{"compound": "MnHfF6", "space_group": "Fm-3m", "system": "neutral Hf interstitial, 32-atom cell, from the pure elements", "method": "r2SCAN meta-GGA", "defect formation energy [eV]": 7.1}
{"compound": "Ag2Cu3NiSn2", "space_group": "#25", "system": "neutral nickel-on-copper antisite (NiCu) (next to 4 Ag, 4 Cu and 4 Sn), 32 atoms per supercell, pure elements as reference", "method": "r²SCAN+rVV10", "defect formation energy [eV]": -0.1}
{"compound": "ZrAuGaSn", "space_group": "Pmmm", "system": "neutral Ga-on-Au antisite, 32-atom cell, from the pure elements", "method": "optPBE-vdW", "remark": "doubtful: it includes the strain energy of another functional's geometry", "defect formation energy [eV]": 0.4}
{"compound": "Al4Hf2ZrC6", "space_group": "#160", "system": "neutral carbon vacancy (VC) (site 3 of 6), 52 atoms per supercell, pure elements as reference", "method": "mBEEF", "remark": "doubtful: it includes the strain energy of another functional's geometry", "defect formation energy [eV]": 1.1}
{"compound": "Rh2Cu5", "space_group": "P-1", "system": "neutral Cu vacancy (next to 9 Cu and 3 Rh), 28-atom cell, Cu-rich", "method": "PET-MAD-S 1.6 (machine-learned potential)", "defect formation energy [eV]": 1.4}
{"compound": "SnSi3", "space_group": "P1", "system": "neutral Sn vacancy (site 2 of 2), 32-atom cell, Sn-rich", "method": "r2SCAN meta-GGA", "defect formation energy [eV]": 3.5}
{"compound": "KTeOF3", "space_group": "#4", "system": "neutral fluorine vacancy (VF) (site 1 of 3), 24 atoms per supercell, pure elements as reference", "method": "mBEEF", "remark": "doubtful: it includes the strain energy of another functional's geometry", "defect formation energy [eV]": 4.4}
{"compound": "Bi3PS3", "space_group": "#11", "system": "neutral phosphorus vacancy (VP), 28 atoms per supercell, pure elements as reference", "method": "HSE06 hybrid DFT", "remark": "doubtful: it includes the strain energy of another functional's geometry", "defect formation energy [eV]": 1.4}
{"compound": "ScIn2Hf4N7", "space_group": "#12", "system": "neutral hafnium vacancy (VHf) (site 1 of 2), 28 atoms per supercell, pure elements as reference", "method": "DFT-LDA", "remark": "doubtful: it includes the strain energy of another functional's geometry", "defect formation energy [eV]": 3.3}
{"compound": "In3GaAl3As7", "space_group": "Imm2", "system": "neutral As vacancy (site 5 of 7), 28-atom cell, from the pure elements", "method": "HSE06 hybrid DFT", "remark": "doubtful: it includes the strain energy of another functional's geometry", "defect formation energy [eV]": 3.2}
{"compound": "Ca3Ru4Ge4", "space_group": "#217", "system": "neutral ruthenium vacancy (VRu), 44 atoms per supercell, pure elements as reference", "method": "DFT-LDA", "remark": "doubtful: it includes the strain energy of another functional's geometry", "defect formation energy [eV]": 1.1}
{"compound": "Sc3ZnN", "space_group": "#74", "system": "neutral zinc-on-nitrogen antisite (ZnN), 30 atoms per supercell, pure elements as reference", "method": "N12", "remark": "doubtful: it includes the strain energy of another functional's geometry", "defect formation energy [eV]": 7.2}